Mg₆LuSc (#187), neutral magnesium vacancy defect (site 1 of 2), 24-atom supercell, referenced to the pure elements / SevenNet-l3i5 (machine-learned potential) / E_form: 1.15 eV
Cu2O (Pn-3m) / DFT (r2SCAN) / theoretical largest eigenvalue gap in the neighborhood of the Fermi level: 0.769 eV / theoretical E_LUMO − E_HOMO: 0.769 eV [experiment: band gap 2.0 eV (cuprite)]
InSb₃Se₂Te₄ (#6), atomically thin sheet, 2 ML / PBE+D3(BJ) (remark: doubtful) / E_vac − E_CBM: 4.46 eV
ordered Sc₀.₅Al₀.₅N (#123), (110) slab, 8.6 Å thick film / HSEsol / theoretical E_gap: 2.55 eV
TaAsO₅ (#129) / DFT (PBE) / static ε_r: 17.6
ordered SnPtS₀.₅Se₃.₅ (#156), neutral platinum vacancy defect (next to 3 S and 3 Se), supercell of 36 atoms / PBE+D3(BJ) / density of states within about 0.4 eV of the Fermi energy: 0.328 states/eV per atom
rock-salt MgSe (#225), (001) slab, 13.6 Å thick film / DFT (r2SCAN) / E_vac − E_CBM: 3.09 eV
α-GeTe (R3m), (11-20) surface, 4.2 Å film / PW91 / E_vac − E_CBM: 4.13 eV [experiment: GeTe (R3m): electron affinity 4.2 eV (2e+20 carriers per cm³, from Al-Al2O3-GeTe junction, tunnelling)]
NbPt₂Si₃ (#26), tantalum on the niobium site, 1 of 4 replaced / r2SCAN+SOC (remark: doubtful: it includes the strain energy of another functional's geometry) / substitutional energy: 0.29 eV
wurtzite ZnO (P63mc), (10-10) surface, 11.4 Å film / PBEsol+D3(BJ) / theoretical minimum direct band gap: 0.853 eV [experiment: bulk ZnO (wurtzite, P63mc): band gap 3.4 eV (300 K)]
tetragonal Sr₂NiMoO₆, neutral antisite molybdenum on the nickel sublattice, 40-atom supercell, referenced to the pure elements / DFT (PBEsol) / E_form: -2.02 eV
VCoCu (#44), (010) slab, 7.0 Å thick film / DFT (PBE) / electronic DOS g(E_F): 1.301 states/eV per atom
ordered Hf₀.₅Ti₀.₅O₂ (#12), (001) slab, 6.5 Å thick film / DFT (PBE) / ionization energy: 8.57 eV
tetragonal LaOCl (#129), (100) slab, 10.3 Å thick film / SevenNet-l3i5+D3(BJ) (machine-learned potential) / surface energy γ: 0.86 J/m²
cubic perovskite RbZnF₃, neutral zinc vacancy defect, 35-atom supercell, referenced to the pure elements / DFT (PBE) / E_form: 6.45 eV
Al, (111) slab, 7.0 Å thick film / DFT (PBE) (remark: doubtful) / density of states within about 0.2 eV of the Fermi energy: 0.338 states/eV per atom